Simulation summary

WAg2Ni2 in C2/m
functional: OFR2
remark: doubtful: it includes the strain energy of another functional's geometry
formation energy: 0.34 eV per atom

MgCdZn4Te6 in P3m1
functional: DFT (r2SCAN)
bulk modulus: 45 GPa

tetragonal PdMn$_2$Nb$_3$ in P4/mmm
functional: MACE-MPA-0 (machine-learned potential)
formation energy: -0.17 eV per atom

Y3InS6 in Cmc21, -2.25% uniaxial strain along [100], other dimensions held
functional: LAK
remark: doubtful
hole mass (harmonic mean over directions): 0.663 m_e

monoclinic TiZrHf$_2$O$_8$ in C2/m, +1.5% biaxial strain in the (001) plane, other dimensions held
functional: G0W0+BSE
binding energy of the lowest direct exciton: 0.607 eV
refractive index at 589 nm with excitons: 2.181

GdAsO4 in I41/a, on the lattice of GdTaO4
functional: DFT (r2SCAN)
remark: doubtful
hole mass (harmonic mean over directions): 2.406 m_e

rhombohedral Cu$_3$Se$_2$ in R32, at 4 GPa
functional: DFT (r2SCAN)
change in volume: -4.511 %

Co3Pd4Ni in Pmm2, +1% uniaxial strain along [010]
functional: DFT (LDA)
net magnetic moment: 0.95 μB per atom

orthorhombic La$_5$N$_4$As in Immm
functional: DFT (r2SCAN)
formation energy: -1.49 eV per atom

KSnH in P21/m
functional: r²SCAN0
calculated band gap: 1.61 eV

SnB2VO6 in R-3
functional: PBEsol+U
net magnetic moment: 0.10 μB per atom

tetragonal Ni$_6$CrGe in P4/mmm
functional: DFT (r2SCAN)
net magnetic moment: 0.31 μB per atom